Simulation summary

crystal; space group; theory; n⊥c (λ = 589 nm); refractive index along the c axis at 589 nm
tetragonal Li4SBr2; #91; r2SCAN shifted to the HSE06 gap; 1.78; 1.77